Calculated properties

## dissociation step *CH$_{3}$C(O)$_{2}$CHC(CH$_{3}$)O → *CH$_{3}$C(CH)O + *CH$_{3}$C(O)O on the (0001) facet of Ru
rev-vdW-DF2 results
remark: this method missed its lab check
reaction barrier measured from the adsorbed reactant: 0.36 eV

## *CNC(CH3)(O)NC → *CNC(CH3)NC + *O over Ni(111)
optB88-vdW//rev-vdW-DF2 results
remark: the same calculation in rev-vdW-DF2 missed its lab check
reaction barrier measured from the adsorbed reactant: 0.19 eV

## splitting of surface-bound MoO into adsorbed molybdenum and oxygen atoms on Mo(321)
RPBE//rev-vdW-DF2 results
reaction barrier measured from the adsorbed reactant: 0.55 eV

## dissociation of adsorbed CCHC to adsorbed CHC and C on the Rh(111) surface with atomic oxygen preadsorbed at a coverage of 13.9 nm⁻², 1.01 nm² surface supercell
RPBE//rev-vdW-DF2 results
remark: the surface itself rearranges; the layer rearranges into a higher form than its reference, and a lower one may exist; an adsorbed state may be short-lived; the saddle has no imaginary mode on a rigid slab; the barrier may be too low, as DFT didn't follow the whole path
reaction barrier measured from the adsorbed reactant: 1.92 eV

## dissociation step *CCCCC → *CCC + *C2 on the (211) facet of Ir
r²SCAN+rVV10//rev-vdW-DF2 results
remark: the same calculation in rev-vdW-DF2 missed its lab check
reaction barrier measured from the adsorbed reactant: 1.11 eV

## reaction Ni(Me-amd)* → Ni(CH3NC(CH3)NCH2)* + H* on Ni-terminated δ-Ni2Si(100) (axes b < a < c), Me-amd: N,N'-dimethylacetamidinate
optB88-vdW//rev-vdW-DF2 results
remark: the same calculation in rev-vdW-DF2 missed its lab check; the barrier may be too low, as DFT didn't follow the whole path
reaction barrier measured from the adsorbed reactant: 0.90 eV

## reaction SiHI* → SiH* + I* on Ru/Si-terminated CsCl-type RuSi(110)
r²SCAN+rVV10//rev-vdW-DF2 results
remark: the same calculation in rev-vdW-DF2 missed its lab check; the saddle is mainly another motion than the bond's breaking
reaction barrier measured from the adsorbed reactant: 0.03 eV

## decomposition of adsorbed BHN(C(CH$_{3}$)(NCH(CH$_{3}$)$_{2}$))(CH(CH$_{3}$)$_{2}$) to adsorbed BN(C(CH$_{3}$)(NCH(CH$_{3}$)$_{2}$))(CH(CH$_{3}$)$_{2}$) and adsorbed H on Cu(111)
optB88-vdW//rev-vdW-DF2 results
remark: the same calculation in rev-vdW-DF2 missed its lab check
reaction barrier measured from the adsorbed reactant: 0.38 eV

## *SiHCH3 → *SiCH3 + *H on t-MoSi2(112) (tetragonal phase, Si-terminated)
optB88-vdW//rev-vdW-DF2 results
remark: the same calculation in rev-vdW-DF2 missed its lab check
reaction barrier measured from the adsorbed reactant: 0.65 eV

## the reaction cyclo[CH(SiCl2)CHCHCHCH]* → cyclo[CH(SiCl)CHCHCHCH]* + Cl* on Si-terminated TiSi(210) (axes b < c < a)
r²SCAN+rVV10//rev-vdW-DF2 results
remark: the same calculation in rev-vdW-DF2 missed its lab check
reaction barrier measured from the adsorbed reactant: 0.15 eV

## CH$_{2}$NH$_{2}$* fragmentation step giving CH$_{2}$* + NH$_{2}$* on a CoSi(100) slab with an Co/Si mixed termination
optB88-vdW//rev-vdW-DF2 results
remark: the same calculation in rev-vdW-DF2 missed its lab check
reaction barrier measured from the adsorbed reactant: 0.98 eV

## IrF* → Ir* + F* on the Si-terminated IrSi(011) surface (b < a < c setting)
r²SCAN+rVV10//rev-vdW-DF2 results
remark: the same calculation in rev-vdW-DF2 missed its lab check; the saddle has no imaginary mode on a rigid slab; an earlier saddle may be higher
reaction barrier measured from the adsorbed reactant: 0.41 eV

## dissociation of adsorbed AlFI into adsorbed AlF and I on the Al/Ir-terminated IrAl(110) surface
optB88-vdW//rev-vdW-DF2 results
remark: the same calculation in rev-vdW-DF2 missed its lab check; DFT didn't follow the whole path
reaction barrier measured from the adsorbed reactant: 0.17 eV

## dissociation of adsorbed AlH(CH$_{3}$)$_{2}$Br into Al(CH$_{3}$)$_{2}$Br* and H* on Al-terminated Al$_{3}$Ti(110)
rev-vdW-DF2 results
remark: this method missed its lab check; the top lies below the separated reactants or products
reaction barrier measured from the adsorbed reactant: 0.06 eV

## SiH$_{2}$Cl$_{2}$* → SiH$_{2}$Cl* + Cl* on Si-terminated C54-TiSi$_{2}$(111) with preadsorbed N(CH$_{3}$)$_{2}$ at 3.7 nm⁻², 1.36 nm² surface supercell
optB88-vdW//rev-vdW-DF2 results
remark: the same calculation in rev-vdW-DF2 missed its lab check on clean surfaces' barriers; an adsorbed state may be short-lived; it may split as it lands; the layer rearranges into a higher form than its reference, and a lower one may exist
reaction barrier measured from the adsorbed reactant: 1.05 eV

## the reaction BH2F* → BH2* + F* on W(110)
RPBE//rev-vdW-DF2 results
reaction barrier measured from the adsorbed reactant: 0.58 eV
E$_{a}$,app (from the gas-phase reactant): -1.12 eV